Relaxed structures from a DFT study of interstitial V at the perfect 60° dislocation in Si (Fd-3m)

They can include metastable forms and reference structures, such as a clean host or a free molecule. Learned potentials proposed many of the starting structures, and made any amorphous part.

The defect in the dipole's cell (Si576V, charge +1, net moment 2 μB), relaxed in r2SCAN:
577
Lattice="18.2425 -18.9558 -1.0481 21.6862 18.9558 0.6063 0 0 15.3992" pbc="T T T"
Si 24.104 0.756 -0.231
Si 17.648 -2.743 -0.057
Si 25.743 -0.866 -0.062
Si 19.8 -16.192 0.005
Si 22.089 -15.4 0.02
Si 15.495 -3.592 0.007
Si 22.272 -3.408 -0.02
Si 24.664 -2.953 0.033
V 27.1 1.173 0.013
Si 15.445 -15.416 0.057
Si 15.619 -13.063 0.128
Si 22.256 -13.034 0.07
Si 24.534 -12.28 0.113
Si 17.832 -12.225 0.085
Si 17.902 -9.857 0.104
Si 24.587 -9.889 0.112
Si 20.122 -9.039 0.082
Si 13.494 -6.837 0.143
Si 20.111 -6.654 0.053
Si 26.86 -6.708 0.136
Si 15.642 -5.946 0.085
Si 22.345 -5.833 0.055
Si 11.303 -3.175 0.143
Si 13.514 -9.16 0.169
Si 26.854 -9.119 0.174
Si 29.104 -5.801 0.201
Si 29.122 -3.35 0.161
Si 11.308 -9.907 0.334
Si 10.893 -0.928 0.33
Si 31.529 -2.652 0.361
Si 9.127 -6.141 0.476
Si 38.774 -0.41 0.509
Si 32.145 -0.324 0.46
Si 34.441 0.414 0.511
Si 6.912 -6.776 0.596
Si 9.148 -3.855 0.584
Si 34.902 2.745 0.716
Si 4.989 -2.739 0.753
Si 30.68 3.762 0.851
Si 32.964 6.734 0.868
Si 5.427 -0.405 0.967
Si 7.704 0.309 1.038
Si 1.127 0.423 0.97
Si 30.739 6.066 0.989
Si 8.389 2.617 1.133
Si 28.589 9.874 1.13
Si 28.522 3.015 1.317
Si 10.832 3.278 1.342
Si 10.832 5.728 1.299
Si 26.423 6.813 1.318
Si 13.082 9.049 1.32
Si 26.397 9.138 1.283
Si 24.297 13.085 1.344
Si 29.02 0.718 1.367
Si 17.655 5.933 1.434
Si 24.246 6.057 1.424
Si 13.082 6.625 1.362
Si 19.856 6.752 1.431
Si 19.816 9.109 1.4
Si 15.332 9.864 1.376
Si 22.027 9.915 1.376
Si 15.387 12.258 1.376
Si 22.085 12.269 1.394
Si 17.655 13.036 1.413
Si 24.453 15.434 1.415
Si 15.612 2.732 1.494
Si 17.812 3.57 1.514
Si 24.372 3.738 1.549
Si 17.824 15.402 1.461
Si 20.108 16.204 1.473
Si 22.222 2.908 1.606
Si 13.984 -0.456 1.674
Si 20.623 -0.34 1.685
Si 16.121 0.398 1.662
Si 22.772 0.613 1.733
Si 18.729 -15.39 1.938
Si 18.815 -3.524 1.87
Si 14.388 -2.804 1.925
Si 21.015 -2.694 1.867
Si 16.488 -16.224 1.958
Si 18.909 -13.03 1.997
Si 21.15 -12.235 1.994
Si 21.211 -9.868 2.006
Si 16.793 -9.079 2.031
Si 23.449 -9.092 2.025
Si 16.758 -6.721 2.006
Si 23.431 -6.712 1.999
Si 18.95 -5.892 1.964
Si 12.372 -3.903 2.045
Si 27.108 -0.526 1.968
Si 14.551 -12.252 2.059
Si 27.974 -9.952 2.123
Si 14.603 -9.913 2.088
Si 12.434 -6.186 2.12
Si 25.698 -6.023 2.086
Si 25.665 -3.682 2.06
Si 27.881 -2.758 2.113
Si 30.236 -6.646 2.155
Si 10.223 -9.166 2.297
Si 32.517 -5.888 2.251
Si 32.642 -3.502 2.29
Si 34.978 -2.751 2.346
Si 10.228 -6.864 2.36
Si 35.464 -0.417 2.425
Si 37.738 0.396 2.446
Si 31.178 0.672 2.36
Si 5.864 -5.955 2.545
Si 8.128 -2.949 2.544
Si 5.939 -3.629 2.644
Si 31.682 2.938 2.745
Si 33.901 3.616 2.657
Si 10.847 -0.897 2.775
Si 34.025 5.946 2.765
Si 2.174 -0.384 2.895
Si 4.466 0.41 2.935
Si 8.567 -0.667 2.958
Si 4.936 2.746 2.993
Si 29.687 6.821 2.965
Si 29.684 9.127 3.024
Si 7.285 3.46 3.06
Si 7.406 5.849 3.096
Si 27.522 6.043 3.227
Si 9.7 6.576 3.203
Si 11.959 9.88 3.23
Si 25.302 9.943 3.207
Si 25.344 12.272 3.248
Si 12.141 2.618 3.322
Si 27.598 3.714 3.34
Si 14.272 5.875 3.309
Si 16.5 6.704 3.347
Si 23.144 6.801 3.347
Si 16.469 9.082 3.312
Si 23.112 9.141 3.304
Si 18.702 9.886 3.326
Si 18.763 12.251 3.336
Si 21.003 13.055 3.33
Si 25.517 2.794 3.41
Si 14.384 3.494 3.384
Si 20.96 5.997 3.382
Si 21.181 15.412 3.388
Si 23.427 16.236 3.367
Si 12.694 0.303 3.501
Si 18.957 2.774 3.47
Si 21.099 3.656 3.499
Si 17.257 -0.405 3.616
Si 19.427 0.433 3.601
Si 23.881 -0.387 3.682
Si 15.515 -3.589 3.844
Si 22.127 -3.55 3.822
Si 24.344 -2.753 3.831
Si 17.667 -2.748 3.788
Si 26.025 0.464 3.776
Si 19.797 -16.187 3.854
Si 15.433 -15.421 3.89
Si 22.083 -15.392 3.868
Si 22.253 -13.027 3.918
Si 17.82 -12.243 3.929
Si 20.093 -9.078 3.927
Si 20.053 -6.711 3.897
Si 15.652 -5.945 3.936
Si 22.268 -5.921 3.903
Si 11.226 -2.996 3.855
Si 15.606 -13.068 3.964
Si 24.529 -12.275 3.961
Si 17.879 -9.882 3.95
Si 24.585 -9.884 3.964
Si 13.538 -9.173 4.048
Si 26.856 -9.133 4.045
Si 13.519 -6.861 4.044
Si 26.871 -6.73 4.027
Si 29.113 -5.825 4.076
Si 29.141 -3.39 4.066
Si 11.33 -9.898 4.189
Si 31.533 -2.673 4.221
Si 9.136 -6.095 4.313
Si 32.081 -0.34 4.273
Si 34.404 0.41 4.338
Si 6.92 -6.751 4.437
Si 9.14 -3.797 4.408
Si 38.78 -0.41 4.36
Si 34.886 2.742 4.548
Si 5.016 -2.74 4.618
Si 32.995 6.749 4.729
Si 1.113 0.429 4.813
Si 30.766 3.79 4.762
Si 5.526 -0.416 4.857
Si 30.78 6.089 4.852
Si 7.873 0.287 4.976
Si 8.42 2.622 4.994
Si 28.589 9.896 4.972
Si 26.399 6.869 5.113
Si 26.381 9.18 5.112
Si 10.846 3.284 5.202
Si 10.836 5.731 5.156
Si 24.269 5.962 5.232
Si 13.084 6.626 5.215
Si 13.082 9.049 5.175
Si 15.332 9.864 5.229
Si 22.025 9.923 5.233
Si 15.389 12.255 5.232
Si 22.087 12.277 5.249
Si 24.304 13.082 5.198
Si 15.592 2.727 5.345
Si 28.684 2.97 5.284
Si 24.412 3.6 5.322
Si 17.649 5.925 5.286
Si 19.847 6.76 5.299
Si 19.813 9.117 5.259
Si 17.656 13.036 5.262
Si 17.827 15.399 5.312
Si 24.471 15.434 5.275
Si 20.106 16.206 5.32
Si 22.267 2.771 5.377
Si 17.794 3.556 5.371
Si 13.859 -0.503 5.491
Si 16.026 0.383 5.489
Si 20.528 -0.407 5.565
Si 22.678 0.417 5.552
Si 18.771 -3.565 5.735
Si 20.953 -2.753 5.724
Si 27.232 -0.336 5.729
Si 16.478 -16.219 5.803
Si 18.725 -15.392 5.788
Si 18.903 -13.033 5.848
Si 21.147 -12.237 5.846
Si 23.415 -6.709 5.844
Si 18.933 -5.924 5.82
Si 12.304 -3.731 5.807
Si 25.545 -3.517 5.809
Si 14.396 -2.809 5.758
Si 14.577 -12.266 5.917
Si 21.205 -9.868 5.857
Si 16.794 -9.088 5.884
Si 23.447 -9.089 5.878
Si 16.748 -6.734 5.861
Si 12.391 -6.056 5.934
Si 25.653 -5.907 5.887
Si 27.792 -2.658 5.887
Si 27.976 -9.956 5.984
Si 14.62 -9.941 5.95
Si 30.243 -6.652 6.019
Si 10.233 -9.138 6.137
Si 32.522 -5.884 6.107
Si 32.655 -3.496 6.15
Si 10.223 -6.835 6.199
Si 34.988 -2.75 6.198
Si 35.455 -0.413 6.261
Si 37.737 0.399 6.289
Si 31.355 0.654 6.251
Si 5.881 -5.948 6.4
Si 8.193 -2.948 6.419
Si 29.075 0.886 6.407
Si 5.986 -3.619 6.508
Si 33.98 3.632 6.526
Si 31.795 2.942 6.618
Si 34.055 5.958 6.622
Si 2.151 -0.381 6.726
Si 4.425 0.421 6.745
Si 4.931 2.751 6.834
Si 29.688 6.861 6.802
Si 8.772 -0.723 6.915
Si 7.283 3.474 6.902
Si 7.403 5.858 6.942
Si 29.691 9.16 6.865
Si 27.481 6.189 7.034
Si 27.536 3.905 7.069
Si 9.699 6.575 7.058
Si 23.126 9.112 7.136
Si 11.962 9.876 7.09
Si 25.309 9.939 7.064
Si 25.356 12.272 7.103
Si 12.141 2.58 7.182
Si 25.53 2.803 7.247
Si 14.374 3.478 7.239
Si 14.267 5.862 7.16
Si 20.988 5.942 7.205
Si 16.492 6.697 7.195
Si 23.172 6.755 7.158
Si 16.467 9.077 7.161
Si 18.693 9.898 7.174
Si 18.759 12.259 7.186
Si 20.997 13.064 7.177
Si 21.173 15.418 7.235
Si 23.415 16.237 7.21
Si 18.971 2.758 7.307
Si 21.149 3.577 7.287
Si 17.211 -0.416 7.449
Si 12.769 0.274 7.426
Si 23.81 -0.398 7.517
Si 19.377 0.411 7.457
Si 25.944 0.452 7.539
Si 17.636 -2.755 7.642
Si 19.796 -16.19 7.706
Si 22.086 -15.398 7.72
Si 15.487 -3.593 7.707
Si 22.111 -3.556 7.674
Si 24.318 -2.738 7.698
Si 15.46 -15.421 7.76
Si 15.616 -13.071 7.83
Si 22.254 -13.03 7.77
Si 24.532 -12.275 7.814
Si 17.824 -12.242 7.786
Si 17.88 -9.883 7.805
Si 24.584 -9.881 7.813
Si 20.093 -9.081 7.783
Si 13.5 -6.824 7.842
Si 20.048 -6.717 7.753
Si 26.843 -6.66 7.834
Si 15.644 -5.945 7.786
Si 22.261 -5.923 7.755
Si 11.312 -3.174 7.843
Si 13.533 -9.142 7.87
Si 26.844 -9.091 7.875
Si 29.096 -5.774 7.901
Si 29.098 -3.314 7.861
Si 11.333 -9.871 8.034
Si 10.9 -0.927 8.03
Si 31.537 -2.636 8.06
Si 9.131 -6.136 8.176
Si 38.775 -0.405 8.218
Si 32.212 -0.325 8.168
Si 34.484 0.406 8.221
Si 6.913 -6.771 8.296
Si 9.154 -3.852 8.284
Si 34.929 2.741 8.418
Si 4.99 -2.741 8.452
Si 30.778 3.856 8.569
Si 33.009 6.78 8.57
Si 5.425 -0.407 8.666
Si 7.703 0.305 8.737
Si 1.128 0.424 8.674
Si 30.793 6.141 8.685
Si 8.386 2.613 8.834
Si 28.587 9.881 8.828
Si 29.028 0.929 8.855
Si 28.615 3.181 8.952
Si 10.832 3.267 9.044
Si 10.834 5.713 9
Si 26.401 6.862 8.994
Si 13.088 9.035 9.023
Si 26.379 9.173 8.982
Si 24.3 13.081 9.044
Si 17.653 5.927 9.126
Si 24.267 5.965 9.08
Si 13.083 6.615 9.064
Si 19.851 6.757 9.105
Si 19.815 9.114 9.087
Si 15.335 9.86 9.079
Si 22.025 9.922 9.055
Si 15.395 12.253 9.082
Si 22.085 12.275 9.085
Si 17.66 13.039 9.117
Si 24.455 15.432 9.115
Si 15.605 2.725 9.193
Si 22.272 2.769 9.222
Si 17.802 3.56 9.204
Si 24.417 3.605 9.159
Si 17.833 15.404 9.169
Si 20.112 16.209 9.177
Si 13.988 -0.457 9.384
Si 20.524 -0.405 9.427
Si 16.127 0.394 9.375
Si 22.688 0.419 9.424
Si 27.181 -0.286 9.483
Si 18.732 -15.389 9.645
Si 18.766 -3.561 9.587
Si 14.396 -2.805 9.634
Si 20.949 -2.752 9.578
Si 16.492 -16.224 9.669
Si 18.909 -13.03 9.701
Si 21.151 -12.233 9.697
Si 21.21 -9.865 9.708
Si 16.787 -9.09 9.736
Si 23.45 -9.081 9.727
Si 16.739 -6.737 9.713
Si 23.421 -6.7 9.691
Si 18.925 -5.922 9.671
Si 25.659 -5.893 9.735
Si 25.553 -3.498 9.661
Si 27.792 -2.61 9.719
Si 14.556 -12.252 9.764
Si 27.976 -9.958 9.803
Si 14.601 -9.916 9.793
Si 30.241 -6.65 9.834
Si 12.441 -6.182 9.823
Si 12.378 -3.9 9.751
Si 32.519 -5.884 9.948
Si 10.231 -9.153 9.998
Si 32.646 -3.496 9.985
Si 34.982 -2.749 10.048
Si 31.141 0.717 9.979
Si 10.233 -6.854 10.063
Si 5.865 -5.956 10.247
Si 8.13 -2.951 10.245
Si 35.467 -0.416 10.15
Si 37.74 0.397 10.161
Si 5.941 -3.63 10.345
Si 31.735 2.943 10.432
Si 33.937 3.624 10.358
Si 10.848 -0.896 10.476
Si 34.034 5.953 10.467
Si 2.175 -0.385 10.598
Si 4.466 0.41 10.635
Si 8.568 -0.669 10.658
Si 4.933 2.746 10.693
Si 29.697 6.847 10.657
Si 29.689 9.147 10.724
Si 7.283 3.46 10.76
Si 7.404 5.849 10.794
Si 27.574 3.812 10.914
Si 27.512 6.118 10.894
Si 9.7 6.571 10.894
Si 11.96 9.877 10.921
Si 25.301 9.945 10.92
Si 12.142 2.614 11.025
Si 14.275 5.87 11.009
Si 20.962 5.991 11.03
Si 16.503 6.7 11.043
Si 23.141 6.805 10.971
Si 16.473 9.079 11.011
Si 23.111 9.144 10.971
Si 18.706 9.883 11.021
Si 18.767 12.249 11.036
Si 25.344 12.273 10.957
Si 21.006 13.053 11.027
Si 18.96 2.77 11.147
Si 25.522 2.828 11.1
Si 14.385 3.49 11.086
Si 21.105 3.647 11.076
Si 21.184 15.411 11.089
Si 23.429 16.234 11.069
Si 12.694 0.3 11.207
Si 17.255 -0.407 11.347
Si 19.422 0.432 11.342
Si 23.903 -0.375 11.375
Si 26.047 0.493 11.389
Si 22.129 -3.545 11.524
Si 17.669 -2.75 11.512
Si 19.798 -16.187 11.559
Si 15.432 -15.421 11.601
Si 22.084 -15.391 11.571
Si 22.254 -13.026 11.62
Si 17.82 -12.242 11.635
Si 20.094 -9.076 11.633
Si 20.055 -6.709 11.602
Si 26.87 -6.721 11.644
Si 15.651 -5.947 11.647
Si 22.27 -5.917 11.604
Si 15.516 -3.591 11.562
Si 11.227 -2.996 11.558
Si 24.344 -2.743 11.569
Si 15.606 -13.068 11.671
Si 24.53 -12.272 11.66
Si 17.88 -9.881 11.655
Si 24.585 -9.881 11.659
Si 26.856 -9.126 11.704
Si 29.107 -5.808 11.725
Si 29.134 -3.367 11.652
Si 13.534 -9.175 11.752
Si 13.518 -6.864 11.751
Si 11.325 -9.901 11.891
Si 31.514 -2.645 11.888
Si 31.999 -0.292 11.94
Si 9.137 -6.094 12.016
Si 34.354 0.42 12.038
Si 6.923 -6.748 12.143
Si 9.141 -3.796 12.112
Si 38.781 -0.413 12.07
Si 5.015 -2.741 12.318
Si 34.885 2.742 12.258
Si 30.764 3.797 12.421
Si 32.987 6.748 12.428
Si 1.114 0.429 12.518
Si 30.769 6.088 12.546
Si 5.528 -0.417 12.556
Si 7.873 0.288 12.675
Si 8.421 2.623 12.693
Si 28.594 9.899 12.676
Si 28.647 2.975 12.771
Si 26.409 6.864 12.822
Si 26.392 9.18 12.829
Si 10.847 3.286 12.9
Si 24.356 3.762 12.92
Si 10.838 5.732 12.851
Si 24.238 6.078 12.894
Si 13.086 6.627 12.912
Si 13.084 9.05 12.868
Si 19.818 9.106 12.948
Si 15.334 9.864 12.927
Si 22.03 9.913 12.919
Si 15.39 12.255 12.928
Si 22.089 12.269 12.944
Si 24.305 13.079 12.905
Si 15.601 2.727 13.044
Si 22.22 2.906 12.995
Si 17.654 5.926 12.981
Si 19.857 6.746 12.973
Si 17.658 13.032 12.963
Si 17.827 15.396 13.014
Si 24.471 15.432 12.978
Si 20.107 16.202 13.023
Si 17.808 3.56 13.06
Si 13.851 -0.507 13.2
Si 16.017 0.382 13.202
Si 22.762 0.622 13.198
Si 27.161 -0.488 13.324
Si 20.632 -0.339 13.299
Si 25.647 -3.677 13.432
Si 21.026 -2.692 13.438
Si 16.476 -16.221 13.509
Si 18.723 -15.393 13.493
Si 21.147 -12.238 13.549
Si 23.426 -6.715 13.538
Si 25.689 -6.02 13.548
Si 18.96 -5.893 13.526
Si 12.294 -3.744 13.512
Si 18.826 -3.526 13.454
Si 14.385 -2.815 13.467
Si 27.856 -2.755 13.523
Si 18.904 -13.033 13.551
Si 14.566 -12.268 13.62
Si 21.208 -9.869 13.558
Si 16.799 -9.077 13.588
Si 23.446 -9.095 13.58
Si 16.768 -6.718 13.567
Si 12.377 -6.074 13.638
Si 14.621 -9.94 13.653
Si 27.975 -9.946 13.661
Si 30.235 -6.636 13.691
Si 10.204 -9.175 13.838
Si 32.515 -5.873 13.795
Si 32.636 -3.481 13.828
Si 28.925 0.907 13.822
Si 10.206 -6.864 13.902
Si 34.975 -2.746 13.891
Si 35.424 -0.406 13.952
Si 37.718 0.398 13.99
Si 31.23 0.652 13.953
Si 5.88 -5.947 14.103
Si 8.19 -2.947 14.119
Si 5.983 -3.618 14.21
Si 33.936 3.621 14.223
Si 31.737 2.921 14.299
Si 34.039 5.947 14.322
Si 2.155 -0.382 14.426
Si 4.428 0.421 14.445
Si 4.935 2.751 14.534
Si 29.633 6.782 14.502
Si 8.768 -0.723 14.616
Si 7.285 3.475 14.6
Si 7.405 5.86 14.639
Si 29.656 9.104 14.569
Si 27.497 3.685 14.698
Si 27.422 6.033 14.745
Si 9.7 6.584 14.747
Si 23.121 9.134 14.841
Si 11.96 9.887 14.775
Si 25.315 9.931 14.777
Si 25.359 12.267 14.81
Si 12.144 2.587 14.881
Si 25.19 2.922 14.925
Si 14.381 3.484 14.938
Si 14.27 5.868 14.859
Si 20.979 5.972 14.907
Si 16.499 6.698 14.894
Si 23.161 6.79 14.866
Si 16.468 9.077 14.86
Si 18.7 9.883 14.873
Si 18.761 12.247 14.885
Si 20.999 13.05 14.878
Si 21.174 15.407 14.935
Si 23.413 16.237 14.91
Si 18.98 2.784 15.007
Si 21.151 3.623 14.987
Si 17.235 -0.404 15.147
Si 12.757 0.277 15.126
Si 19.406 0.443 15.154
